{"formula": "bare Rh(111) slab", "case": "surface Rh atom (bonded to H and 9 Rh, and to Si of the adsorbate; 0.1 Å above the adsorbate-free surface's top heavy atom) beside reacted SiH2I2 (split into SiH (on Rh), H (on Rh) and 2 × I (on Rh)), surface concentration Γ = 1.01 nm⁻²", "xc": "r2SCAN on r2SCAN+rVV10 geometries", "remark": "other products may be lower", "Bader charge of Rh (ground state) [e]": -0.32, "Bader charge of Rh (with the core hole, counting its charge) [e]": -0.36}